Simulation summary

The removal of one surface atom as ZnF2(g) on 3.7 HF per nm² adsorbed on hydroxylated wurtzite ZnO(0001) with 5.6 bridging OH per nm² (A = 1.08 nm² per surface cell) was studied in rev-vdW-DF2//r²SCAN+rVV10 (remark: not checked against measurements; a rebuilt layer, which a real surface needn't reach; an upper bound; the polar slab has an unscreened field), where its removal energy (at the easiest site found, with any ligands taken from the surface) equals 3.98 eV.

Si in place of Hf at the 180° domain wall on (010) in polar orthorhombic (Pca21) HfO2 (with the tetragonal pattern reversed and the polar layers in register, which is locally Pbca, charge 0, defect at (0, 0, 0) of the non-polar parent's cell, one defect per 106 Å² of wall, wall moving with oxygen crossing the cation plane) was studied in HSE06 on r²SCAN+rVV10 geometries (remark: not checked against measurements), where its barrier for the wall to step through the defect (easier direction) equals 1.075 eV, its barrier for the wall to step through the defect (harder direction) equals 1.517 eV, its highest overall climb for the wall to pass the defect (easier direction) equals 2.020 eV, its highest overall climb for the wall to pass the defect (harder direction) equals 2.029 eV and its barrier for the same area of wall without the defect equals 1.720 eV.

Within DFT (PBEsol), the band of the antisymmetric B-H stretch of BH2 bonded to Ge and Si (one mode per cell) at the reacting site after the step B2H6(g) → BH3* + BH3(g) (at the two atoms of one dimer (bare Si and bare Ge)) on Si(001)-2×1 with all other surface sites capped by H (A_cell = 2.4 nm²) (remark: the product may have lower forms) is found to have a harmonic wavenumber of 2563 cm-1.

One impact of a neutral 25 eV Ar atom on rearranged form of amorphous Si3N4 with NH2 and NH (incident along the normal, on a line that passes 1.32 Å from N 3.1 Å below the top and 1.86 Å from N 2.8 Å below the top, slab at 0 K, depths below the host's highest atom, negative above it) was studied in r²SCAN molecular dynamics (remark: one trajectory, not a mean; a learned potential made the glass), where its kinetic energy of the projectile (at 1.2 fs) equals 25.03 eV, its kinetic energy of the projectile (at 7.1 fs) equals 25.03 eV, its kinetic energy of the projectile (at 13 fs) equals 24.91 eV, its kinetic energy of the projectile (at 19 fs) equals 23.97 eV, its kinetic energy of the projectile (at 25.2 fs) equals 19.78 eV and its kinetic energy of the projectile (at 33.8 fs) equals 7.11 eV.

TaCl5 adsorbate on a clean Cu2O(111) substrate (associative (non-dissociative) adsorption at 0.81 nm⁻²) was studied in ωB97M-V//r²SCAN+rVV10 (remark: not checked against measurements; distant slab atoms move, so it may depend on the cell's size; the surface is metastable, as it has a lower form), where its adsorption energy (negative if bound) equals -3.67 eV.

Within harmonic transition-state theory on RPBE//rev-vdW-DF2, CH2CHC* → CHCHC* + H* on Mo(110) is found to have a log10 of the forward rate constant in s⁻¹ (200 °C) of 9.8, a log10 of the forward rate constant in s⁻¹ (300 °C) of 10.4, a log10 of the forward rate constant in s⁻¹ (400 °C) of 10.9 and a log10 of the backward rate constant in s⁻¹ (300 °C, per site at unit coverages) of 5.8.

MoAs2 in C2/m, monoclinic (r²SCAN geometry, b < c < a setting) was studied in r²SCAN + Boltzmann transport with a constant mean free path (remark: not checked against measurements), where its transverse orbital magnetoresistance Δρ/ρ (averaged over three axes, with field times mean free path at 100 T nm) equals 1.1 %, its transverse orbital magnetoresistance Δρ/ρ (averaged over three axes, with field times mean free path at 1000 T nm) equals 41 %, its longitudinal orbital magnetoresistance Δρ/ρ (averaged over three axes, with field times mean free path at 100 T nm) equals 0.59 % and its longitudinal orbital magnetoresistance Δρ/ρ (averaged over three axes, with field times mean free path at 1000 T nm) equals 19 %.

the reaction Al(acac)Cl2* → AlCl2* + acac* on Al-terminated θ-CuAl2(001) (acac: acetylacetonate) was studied in RPBE//rev-vdW-DF2 (remark: an adsorbate has partly split; DFT didn't follow the whole path), where its activation barrier from the adsorbed reactant equals 1.00 eV.